Calculated properties

| Crystal | Symmetry | Case | Theory | Remark | Average electron effective mass [m0] | expt. |
|---|---|---|---|---|---|---|
| AgLiNbO6Ta | R3, #146 | - | PW91 | - | 1.33 | - |
| Mo2S7SeW2 | Cm, #8 | - | rev-vdW-DF2 | doubtful | 0.54 | - |
| BaO6SrZr2 | P4/mmm, #123 | - | DFT-LDA | - | 0.47 | - |
| rutile SnO2 | P42/mnm | +1.5% biaxial strain in the (001) plane | DFT (PBE) | - | 0.16 | unstrained SnO2 (P42/mnm): electron mass 0.3 m_e (density-of-states) |
| LiNRu | P63mc, #186 | - | TPSS | doubtful: the gap is so narrow that the bands may be inverted | 1.62 | - |
| Na2NbO6Ta | R3, #146 | - | DFT (PBEsol) | - | 0.61 | - |
| CdMgO3Zn | P3m1, #156 | ε_[1-100] = +1.5%, uniaxial | GLLB-SC | - | 0.26 | - |
| InSc5N6 | P-3m1 | - | DFT (PBE) | - | 0.34 | - |
| realgar (arsenic monosulfide) | P21/c, #14 | applied [010]–[001] shear of +1.8% | rev-vdW-DF2 | - | 0.75 | - |
| Y2ZnZrO6 | P21/c | - | DFT (PBEsol) | doubtful | 0.95 | - |
| AlGaIn2P4 | P-4m2, #115 | - | DFT (PBEsol) | - | 0.12 | - |
| CN4Sn2 | Aea2, #41 | - | GLLB-SC | - | 0.58 | - |